{"formula": "BiSbTe3", "sg": "R3m", "case": "sheet, 2 layers", "xc": "r2SCAN+D3(BJ)", "remark": "doubtful", "EA [eV]": 4.23}